Computed values

r²SCAN run on Ga2Sc2Te (R-3m, no. 166) finished: electrons per atom (filled shells, Te 5s) = 1.7, band centre from the Fermi level (filled shells, Te 5s) = -12.23 eV, electrons per atom (filled shells, Te 5p) = 4.6, band centre from the Fermi level (filled shells, Te 5p) = -3.84 eV
r²SCAN run on AgSr2O3 (Immm, no. 71) finished: elastic constant (C11) = 137 GPa, elastic constant (C12) = 29.8 GPa, elastic constant (C13) = 44.0 GPa, elastic constant (C22) = 230 GPa, elastic constant (C23) = 94.5 GPa, elastic constant (C33) = 229 GPa
r²SCAN run on Cu3Pd4 (R-3m, no. 166) finished: unscreened plasma energy of free electrons = 4.76 eV, least unscreened plasma energy over polarisations = 4.22 eV, plasmonic quality −ε1/ε2 at 633 nm = 0.62, sunlight absorbed by an opaque piece = 32 %, daylight through a 10 nm film = 28 %, width of hyperbolic range = 0.00 eV
r²SCAN run on Ti2SrBaOSe2F2 (I4mm, no. 107) finished: states at the Fermi level = 0.19 per eV per atom
r²SCAN run on Fe6BP (C2, no. 5) finished: states at the Fermi level = 0.53 per eV per atom
r²SCAN+rVV10 run on Rb2NaBi (P63/mmc) finished: field gradient Vzz (Rb) = -1.33 ×10²¹ V/m², field gradient's asymmetry (Rb) = 0.00, quadrupole coupling size (Rb) = 4.29 MHz, highest NQR line (Rb) = 2.14 MHz, field gradient Vzz (Na) = 1.64 ×10²¹ V/m², field gradient's asymmetry (Na) = 0.00
r²SCAN + spin-orbit coupling run on CH14CoN11O7 (I41md) finished: valence spin splitting = 3 meV, conduction spin splitting = 0.00 meV
r²SCAN+U+rVV10 shifted to the HSE06 gap run on Mn2SrCs3Br9 (P-3m1, no. 164) finished: onset of direct absorption at 1 per μm = 5.06 eV, calculated onset above band gap = 0.22 eV, onset of direct absorption at 10 per μm = 5.16 eV, direct absorption at 589 nm = 0.00 per μm, efficiency of an ideal solar cell 0.5 μm thick by direct absorption = 0.0 %
r²SCAN run on Rh2FeNp (P4/mmm, no. 123) finished: sizes of spin moments (with spin-orbit coupling, Np) = 2.86 μB, sizes of spin moments (with spin-orbit coupling, Fe) = 3.12 μB, sizes of spin moments (with spin-orbit coupling, Rh) = 0.43 μB, net spin moment (with spin-orbit coupling) = 0.57 μB per formula unit
r²SCAN+U shifted to the HSE06 gap run on Mn2PaTaO8 (Imm2) finished: calculated onset above band gap = 0.14 eV, onset of direct absorption at 10 per μm = 2.02 eV, direct absorption at 589 nm = 22 per μm, efficiency of an ideal solar cell 0.5 μm thick by direct absorption = 22.3 %
r²SCAN+rVV10 run on Bi3InBa (Pmn21, no. 31) finished: mean Bader basin volume (Ba) = 30.2 Å³, mean Bader basin volume (In) = 29.1 Å³, mean Bader basin volume (Bi) = 39.5 Å³
r²SCAN run on MgY2LaO (P4/mmm, no. 123) finished: plasma frequency = 3.48 eV, rms Fermi velocity = 4.03 ×10⁵ m/s, resistivity times mean free path = 16.8 ×10⁻¹⁶ Ω m², lowest plasma frequency = 3.46 eV, highest plasma frequency = 3.48 eV, resistivity times mean free path along best axis = 16.6 ×10⁻¹⁶ Ω m²
r²SCAN run on Cs3PaU2O9 (P-3m1) finished: magnetic moment = 0.00 μB/atom
r²SCAN run on AuMg2 (Pnma, no. 62) finished: states at the Fermi level = 0.34 per eV per atom
r²SCAN+rVV10 run on C6H9KO8 (P21) finished: field gradient Vzz (K) = -1.86 ×10²¹ V/m², field gradient's asymmetry (K) = 0.88, quadrupole coupling size (K) = 2.71 MHz, highest NQR line (K) = 1.52 MHz
r²SCAN+U shifted to the HSE06 gap run on SrAgCrF6 (P21/c) finished: refractive index at 589 nm (at 26° from c) = 1.57, refractive index at 589 nm (along b) = 1.58, refractive index at 589 nm (at 29° from a) = 1.58